H_i in a-In-Ga-Zn-O (In:Ga:Zn = 4:2:3) (number of atoms: 168, sample index: 5) was studied in HSE06 (relaxed in HSE06) (remark: a learned potential made the glass; the activation energy is too high, to judge by measurements; the highest saddle's energy is only estimated), where its long-range migration barrier from the deepest site (charge +1) equals 1.56 eV.
Within r2SCAN, oxygen vacancy in amorphous InGaZnO4 (cooling rate 3 K/ps) (number of atoms: 168, sample index: 2) (remark: a learned potential made the glass; not checked against measurements; corrected for the glass's own relaxation) is found to have a long-range migration barrier from the deepest site (charge +2) of 1.47 eV.
V_O in amorphous Ga-Zn-O (Ga:Zn = 5:1 at. ratio) (number of atoms: 174, sample index: 3) was studied in DD-PBE0 (remark: a learned potential made the glass; not checked against measurements; corrected for the glass's own relaxation), where its long-range migration barrier from the deepest site (charge +2) equals 1.65 eV.
Within HSE06 (relaxed in HSE06), V_O in a-In-Ga-Zn-O (In:Ga:Zn = 2:1:2) (number of atoms: 161, sample index: 6) (remark: a learned potential made the glass; not checked against measurements; the highest saddle's energy is only estimated; corrected for the glass's own relaxation) is found to have a long-range migration barrier from the deepest site (charge +2) of 1.65 eV.
interstitial H in amorphous In-Ga-Zn oxide (In:Ga:Zn = 2:2:1) (168-atom sample no. 4) was studied in HSE06 (remark: a learned potential made the glass; the activation energy is too high, to judge by measurements), where its long-range migration barrier from the deepest site (charge +1) equals 1.27 eV.
Within r2SCAN, H_i in a-In-Ga-Zn-O (In:Ga:Zn = 5:1:3) (number of atoms: 168, sample index: 5) (remark: a learned potential made the glass; the activation energy is too high, to judge by measurements) is found to have a long-range migration barrier from the deepest site (charge +1) of 1.68 eV.
Within HISS, V_O in amorphous In-Ga-O (In:Ga = 3:1 at. ratio) (number of atoms: 180, sample index: 8) (remark: a learned potential made the glass; not checked against measurements; the highest saddle's energy is only estimated; corrected for the glass's own relaxation) is found to have a long-range migration barrier from the deepest site (charge +2) of 2.00 eV.
Within HSE06, V_O in a-In-Ga-Zn-O (In:Ga:Zn = 2:1:1) (number of atoms: 171, sample index: 8) (remark: a learned potential made the glass; not checked against measurements) is found to have a long-range migration barrier from the deepest site (charge +2) of 1.61 eV.
Within HSE06 (relaxed in HSE06), an O vacancy in amorphous In-Ga oxide (In:Ga = 2:1) (180-atom sample no. 7) (remark: a learned potential made the glass; not checked against measurements; corrected for the glass's own relaxation) is found to have a long-range migration barrier from the deepest site (charge +2) of 1.36 eV.
Within HSE06 (relaxed in HSE06), H_i in a-In-Ga-Zn-O (In:Ga:Zn = 3:1:2) (number of atoms: 168, sample index: 2) (remark: a learned potential made the glass; the activation energy is too high, to judge by measurements; the highest saddle's energy is only estimated) is found to have a long-range migration barrier from the deepest site (charge +1) of 1.50 eV.
interstitial H in amorphous In2O3 (mean over samples) was studied in r2SCAN (remark: a learned potential made the glass; the activation energy is too high, to judge by measurements), where its long-range migration barrier from the deepest site (charge +1) equals 1.37 eV.
Within HSE06, interstitial H in amorphous Ga2O3 (180-atom sample no. 1) (remark: a learned potential made the glass; the activation energy is too high, to judge by measurements) is found to have a long-range migration barrier from the deepest site (charge +1) of 1.48 eV.
hydrogen interstitial defect in a-In-Zn-O, In/Zn = 2/1 (number of atoms: 168, sample index: 4) was studied in DD-PBE0 (remark: a learned potential made the glass; the activation energy is too high, to judge by measurements), where its long-range migration barrier from the deepest site (charge +1) equals 1.40 eV.
an O vacancy in amorphous In-Zn oxide (In:Zn = 1:3) (153-atom sample no. 7) was studied in HSE06 (remark: a learned potential made the glass; not checked against measurements; corrected for the glass's own relaxation), where its long-range migration barrier from the deepest site (charge +2) equals 1.28 eV.
an O vacancy in amorphous Ga-Zn oxide (Ga:Zn = 1:2) (mean over samples) was studied in HSE06 (relaxed in HSE06) (remark: a learned potential made the glass; not checked against measurements), where its long-range migration barrier from the deepest site (charge +2) equals 1.56 eV.
H_i in a-In-Ga-Zn-O (In:Ga:Zn = 2:1:3) (number of atoms: 162, sample index: 6) was studied in HSE06 (relaxed in HSE06) (remark: a learned potential made the glass; the activation energy is too high, to judge by measurements), where its long-range migration barrier from the deepest site (charge +1) equals 1.49 eV.
V_O in a-In-Ga-Zn-O (In:Ga:Zn = 1:2:1) (number of atoms: 171, sample index: 6) was studied in HISS (remark: a learned potential made the glass; not checked against measurements), where its long-range migration barrier from the deepest site (charge +2) equals 1.61 eV.
Within HISS, V_O in a-In-Ga-Zn-O (In:Ga:Zn = 1:1:2) (number of atoms: 162, sample index: 1) (remark: a learned potential made the glass; not checked against measurements; corrected for the glass's own relaxation) is found to have a long-range migration barrier from the deepest site (charge +2) of 1.57 eV.
V_O in a-In-Ga-Zn-O (In:Ga:Zn = 1:1:4) (number of atoms: 156, sample index: 3) was studied in DD-PBE0 (remark: a learned potential made the glass; not checked against measurements; the highest saddle's energy is only estimated), where its long-range migration barrier from the deepest site (charge +2) equals 1.50 eV.
Within HSE06 (relaxed in HSE06), interstitial H in amorphous In-Zn oxide (In:Zn = 1:1) (162-atom sample no. 1) (remark: a learned potential made the glass; the activation energy is too high, to judge by measurements) is found to have a long-range migration barrier from the deepest site (charge +1) of 1.19 eV.
H_i in a-In-Ga-Zn-O (In:Ga:Zn = 1:4:1) (sample average) was studied in HISS (remark: a learned potential made the glass; the activation energy is too high, to judge by measurements), where its long-range migration barrier from the deepest site (charge +1) equals 1.59 eV.
interstitial H in amorphous In-Ga-Zn oxide (In:Ga:Zn = 3:2:1) (174-atom sample no. 1) was studied in DD-PBE0 (remark: a learned potential made the glass; the activation energy is too high, to judge by measurements), where its long-range migration barrier from the deepest site (charge +1) equals 1.23 eV.
H_i in a-In-Ga-Zn-O (In:Ga:Zn = 1:3:6) (number of atoms: 154, sample index: 4) was studied in HSE06 (relaxed in HSE06) (remark: a learned potential made the glass; the activation energy is too high, to judge by measurements), where its long-range migration barrier from the deepest site (charge +1) equals 1.15 eV.
interstitial H in amorphous In-Ga oxide (In:Ga = 1:5) (180-atom sample no. 7) was studied in HSE06 (relaxed in HSE06) (remark: a learned potential made the glass; the activation energy is too high, to judge by measurements), where its long-range migration barrier from the deepest site (charge +1) equals 1.39 eV.
Within DD-PBE0, interstitial H in amorphous In-Ga-Zn oxide (In:Ga:Zn = 10:1:1) (177-atom sample no. 1) (remark: a learned potential made the glass; the activation energy is too high, to judge by measurements; the highest saddle's energy is only estimated) is found to have a long-range migration barrier from the deepest site (charge +1) of 1.74 eV.
an O vacancy in amorphous In-Ga-Zn oxide (In:Ga:Zn = 1:3:2) (168-atom sample no. 8) was studied in DD-PBE0 (remark: a learned potential made the glass; not checked against measurements), where its long-range migration barrier from the deepest site (charge +2) equals 1.67 eV.
Within HSE06 (relaxed in HSE06), H_i in a-In-Ga-Zn-O (In:Ga:Zn = 2:3:1) (number of atoms: 174, sample index: 1) (remark: a learned potential made the glass; the activation energy is too high, to judge by measurements) is found to have a long-range migration barrier from the deepest site (charge +1) of 1.38 eV.
Within HSE06, V_O in amorphous In-Ga-O (In:Ga = 1:1 at. ratio) (sample average) (remark: a learned potential made the glass; not checked against measurements) is found to have a long-range migration barrier from the deepest site (charge +2) of 1.44 eV.
Within HSE06 (relaxed in HSE06), V_O in amorphous Ga-Zn-O (Ga:Zn = 2:1 at. ratio) (sample average) (remark: a learned potential made the glass; not checked against measurements) is found to have a long-range migration barrier from the deepest site (charge +2) of 1.62 eV.
Within HISS, hydrogen interstitial defect in a-In-Zn-O, In/Zn = 5/1 (number of atoms: 174, sample index: 1) (remark: a learned potential made the glass; the activation energy is too high, to judge by measurements) is found to have a long-range migration barrier from the deepest site (charge +1) of 1.30 eV.
V_O in a-In-Ga-Zn-O (In:Ga:Zn = 5:1:6) (number of atoms: 162, sample index: 5) was studied in r2SCAN (remark: a learned potential made the glass; not checked against measurements), where its long-range migration barrier from the deepest site (charge +2) equals 1.05 eV.